First-principles data

formula; functional; Ea from the adsorbed reactant [eV]
decomposition of surface-bound CHOH to surface-bound COH and hydrogen adatom on Mo(321); RPBE//rev-vdW-DF2; 0.39